Computed values

HSE06 ΔSCF on r2SCAN+rVV10 geometries run on monoclinic HfO2(001) hydroxylated to 7.6 bridged OH groups/nm², surface Hf atom (bonded to 6 O, and to O of the adsorbate; 1.1 Å below the adsorbate-free surface's top heavy atom) beside the adsorbed product of the step O-H* + MoO2Cl2 → O-MoO2Cl* + HCl, coverage 0.95 per nm² (remark: its lab check passed, but had no case like this; the product may have lower forms; less sure for a transition metal in a compound) finished: E_B(Hf 4f7/2) − E_B(substrate Hf 4f7/2) = -0.14 eV